Simulation summary

tetragonal ordered AgIn₀.₅Ga₀.₅Te₂ [I4̄] / r2SCAN / elastic Debye temperature: 172.4 K
tetragonal ordered CaTe₀.₅Se₀.₅ [P4/mmm] / LDA / elastic Debye temperature: 301.7 K
Cd6Se5S [P31m] / PBEsol / elastic Debye temperature: 184.9 K
Cd3PbSe4 [Pm-3m] / optB88-vdW / elastic Debye temperature: 222.8 K